Task: estimate the r2SCAN on r2SCAN+rVV10 geometries result for a surface Ni atom (bonded to 4 Si, and to Cl of the adsorbate; 0.2 Å above the adsorbate-free surface's top heavy atom; one of 2 alike) beside reacted MoOCl4 (split into Cl3MoO (on Ni and Si) and Cl (on Si)) on bare NiSi(010), in the setting Pnma, whose b is the shortest axis (coverage 0.89 per nm²) (remark: the thin slab distorts; the surface is metastable, as it has a lower form; other products may be lower).
Answer: Bader charge on Ni in the ground state -0.29 e and q_Bader(Ni) with the core hole (hole charge included) 0.06 e

Q: What does r2SCAN on r2SCAN+rVV10 geometries give for a surface Ni atom (bonded to 6 Al and 4 Ni, and to Ga of the adsorbate; 0.2 Å below the adsorbate-free surface's top heavy atom; one of 2 alike) beside reacted GaEt3 (split into C4H10Ga (on Al and Ni) and C2H5 (on Al and Ni)) on bare NiAl(110) surface (surface coverage 1.08 nm⁻²) (remark: other products may be lower)?
A: The Bader charge on Ni in the ground state is -1.74 e and the q_Bader(Ni) with the core hole (hole charge included) is -0.93 e.